Simulation summary

PET-MAD-S 1.6 (machine-learned potential) gives Sc2In2Al3GaN8 [C2/m] a formation energy per atom of -1.03 eV per atom.
DFT-PBEsol gives a TiTaC2(10-10) slab [R-3m, #166] (5.4 Å thick) a mean NN distance of 2.012 Å, a height difference between the highest and lowest nuclei in the film of 4.209 Å and a minimum interatomic distance of 1.999 Å.
DFT (LDA) gives MnFe3 [C2/m, #12] a formation energy per atom of -0.09 eV per atom.
DFT (LDA) gives SnGe6Pb [P3m1, #156] an electronic DOS in a window of about ±0.4 eV centered on the Fermi energy of 0.128 states/eV per atom.
DFT-PBEsol predicts that a CdZnO2(11-20) slab [P3m1, #156] (16.8 Å thick) has an E_surf of 0.70 J m-2.
LDA+U gives Sr2ZrTiO6 [I4/m, #87] a computed Eg of 2.95 eV.
DFT-PBEsol predicts that neutral Ti on the Ba site (TiBa) in Ba2TiMoO6 [P4/mmm, #123] (periodic cell with 30 atoms) has a mean outward NN displacement Δr around the defect of -0.049 Å and a displacement d_max of the most displaced host atom of 0.269 Å.
PBE+D3 predicts that the (11-20) surface of HgZnSeTe [P3m1] (4.3 Å film) has an ionization potential of 5.64 eV.
DFT-PBEsol gives Zn2C [Pnnm] an a of 4.735 Å, a cell parameter along the b axis of 4.735 Å and a c-axis lattice parameter of 3.279 Å.
DFT (r2SCAN) gives Pt3CuAl4 [R3] a formation energy per atom of -0.91 eV per atom.
MS2 gives a Pb5S4Se(11-20) slab [R-3m, #166] (4.2 Å thick) an electron affinity (EA) of 3.04 eV.
DFT-PBEsol gives a 2D sheet of NbSnS4 a vacuum work function of 5.65 eV.
DFT-PBEsol gives the (11-20) surface of RuPdSi4 [R-3m] (4.0 Å film) a mean NN distance of 2.397 Å, a height difference between the highest and lowest nuclei in the film of 2.343 Å and a minimum interatomic distance of 2.320 Å.
DFT-PBE gives a (111) film of In (about 9 Å thick, with Sb for the outermost In) (remark: doubtful) a vacuum work function of 3.96 eV.
DFT-PBE gives a neutral Si vacancy defect (VSi) in zinc silicate-II (periodic cell with 28 atoms) a net magnetic moment of the simulation cell (spin only) of 4.001 Bohr magnetons and a maximum site-projected spin moment of 0.662 Bohr magnetons.
DFT (LDA) gives the (110) surface of SiO2 [I-4] (18.5 Å film) a mean NN distance of 1.605 Å, a height difference between the highest and lowest nuclei in the film of 17.27 Å and a minimum interatomic distance of 1.522 Å.
DFT-PBE predicts that vanadium substituting for Ti in anti-CdI2-type dititanium oxide (12.5% V-doped) has an a of 2.958 Å, a c-axis lattice parameter of 4.796 Å, a ⟨dNN⟩ (dopant site, 3-fold coordination) of 2.143 Å and a change in cell volume per atom of -1.770 %.
r2SCAN+D3(BJ) gives a neutral Ga vacancy (site 2 of 2) in gamma-GaSe [R3m] (28-atom cell, Se-rich) (remark: doubtful: it includes the strain energy of another functional's geometry) a formation energy E_f of 1.84 eV.
BLYP gives the (100) surface of ScTaAl2 [Pmn21] (5.7 Å film) a vacuum work function of 3.15 eV.
rev-vdW-DF2 predicts that Nb3MoCrN5 [P3m1] has an electronic DOS in a window of about ±0.4 eV centered on the Fermi energy of 0.430 states/eV per atom.
DFT-PBEsol gives a VW3(010) slab [Cmmm, #65] (6.7 Å thick) a vacuum work function of 4.98 eV.
r2SCAN+D3(BJ)-ATM gives a 2D sheet of CaCdBr4 [P2/m, #10] (N = 2 layers) an ionization potential of 7.74 eV.
DFT-PBEsol predicts that a SnSi2Ge3(100) slab [I-4m2, #119] (4.1 Å layer with hydrogen surface passivation) has an ionization potential of 4.67 eV.
PBE+D3(BJ) gives a 2D sheet of HfNbSe4 [P2/m, #10] (N = 2 layers) an electronic DOS in a window of about ±0.2 eV centered on the Fermi energy of 0.429 states/eV per atom.
DFT (r2SCAN) gives HfPtGe2 [Pmn21, #31] an atomic volume of 17.9 Å3/atom.
DFT-PBEsol predicts that a chalcopyrite CuBS2(110) slab (3.5 Å thick) has a mean NN distance of 1.917 Å, a height difference between the highest and lowest nuclei in the film of 2.811 Å and a minimum interatomic distance of 1.813 Å.
PBE+D3(BJ) gives In2TeSe [R3m, #160] an a of 4.179 Å, a c-axis lattice parameter of 25.36 Å, a D_calc of 5.664 g/cm3, a mean NN distance of 2.753 Å and a mean layer spacing of 8.455 Å.
r2SCAN+D3(BJ) predicts that neutral interstitial Sn (Sn_i) in SnSSe [P-3m1, #164] (periodic cell with 24 atoms) has a computed energy of the lowest unoccupied state relative to the highest occupied state of 0.000 eV.
DFT-PBE predicts that In2Ga2PAs3 [C2, #5] has an atomic volume of 25.7 Å3/atom.
PBE+rVV10L predicts that Na2Mn3O7 [P-1] (remark: doubtful: it includes the strain energy of another functional's geometry) has a formation energy per atom of -1.82 eV per atom.
PET-OMat-S (machine-learned potential) predicts that Na3InCo2O6 [C2/m, #12] has an atomic volume of 10.8 Å3/atom.
DFT (r2SCAN) gives WMoTe4 [P-6m2, #187] a computed largest spacing between adjacent energy levels near the Fermi level of 0.845 eV and a computed energy of the lowest unoccupied state relative to the highest occupied state of 0.845 eV.